Calculated properties

Crystal, Symmetry, Case, Functional, Result
ZnMgS2, P-4m2, -, r2SCAN, shear modulus 27 GPa; tensile modulus 70 GPa
Sr14Ge11N6, Pmn21, -, r2SCAN+rVV10, shear modulus 34 GPa; tensile modulus 84 GPa
zinc-blende CdS, F-43m, -, r2SCAN, total magnetic moment per atom 0.00 μ_B/atom
Al5Be3B4, P-43m, spin-orbit: if heavy, linear response in r2SCAN, electron-phonon coupling constant 0.36
MoO2F2, R32, (10-14) surface, r2SCAN, E_surf 0.12 J/m2
Sn2Zn4SeS3Cl8, Pm, -, HSE06, calculated Eg (with SOC) 2.10 eV
TlAuTi, F-43m, temperature: 300, r2SCAN, "largest principal value of the r2SCAN BTE lattice thermal conductivity tensor at 300 K 8.29 W m⁻¹ K⁻¹; κL (avg., isotopically pure, 300 K, r2SCAN-BTE) 8.36 W m⁻¹ K⁻¹; fractional four-phonon contribution to the inverse lifetime of heat-carrying phonons at 300 K from Boltzmann transport theory at the r2SCAN level 17.0 %; phonon mean free path at 50% cumulative lattice thermal conductivity at 300 K (BTE, r2SCAN) 259.1 nm; lattice thermal conductivity κa at 300 K from r2SCAN BTE calculations 8.29 W m⁻¹ K⁻¹; phonon thermal conductivity along b at 300 K from r²SCAN Boltzmann transport calculations 8.29 W m⁻¹ K⁻¹"
Cd2In6Sn2AsP9, P2, temperature: 300, r2SCAN+rVV10, "largest principal value of the r2SCAN BTE lattice thermal conductivity tensor at 300 K 22.93 W m⁻¹ K⁻¹; κL (avg., isotopically pure, 300 K, r2SCAN-BTE) 23.28 W m⁻¹ K⁻¹; fractional four-phonon contribution to the inverse lifetime of heat-carrying phonons at 300 K from Boltzmann transport theory at the r2SCAN level 20.0 %; phonon mean free path at 50% cumulative lattice thermal conductivity at 300 K (BTE, r2SCAN) 474.7 nm; lattice thermal conductivity κa at 300 K from r2SCAN BTE calculations 22.69 W m⁻¹ K⁻¹; phonon thermal conductivity along b at 300 K from r²SCAN Boltzmann transport calculations 22.93 W m⁻¹ K⁻¹"
dilanthanum tritelluride (La2Te3), Pnma, -, r2SCAN+rVV10, shear modulus 27 GPa; tensile modulus 68 GPa
Al3GaS6, Pc, -, HSE06, calculated direct band gap 3.66 eV
MnCu2Te2, R-3m, -, HSE06+D3, calculated direct band gap 1.40 eV; ρ 7.08 g/cm^3; formation energy ΔEcp relative to the most competing phases 0 meV per atom
Al2Zn5Mg2O14H14Br4Cl2F4, P-1, -, r2SCAN+rVV10 with independent particles and HSE06's gap, polarization-dependent absorption edge shift 3.66 eV; ion-clamped dielectric constant within the independent-particle approximation (IPA) 3.30; theoretical maximum solar cell efficiency for a film 500 nm thick 3.1 %
HfNiNa2O4, P2/m, -, r2SCAN, ρ 6.39 g/cm^3; formation energy ΔEcp relative to the most competing phases 41 meV per atom; E_coh per atom 5.45 eV/atom
Ga8Au5Cs, Cmmm, -, r2SCAN+rVV10, cell volume per atom 21.2 Å3/atom
MgSbAsF14B2, R3, -, rev-vdW-DF2, ρ 3.28 g/cm^3; formation energy ΔEcp relative to the most competing phases 43 meV per atom
NiHf6N4, Cmcm, -, r2SCAN, cell volume per atom 13.4 Å3/atom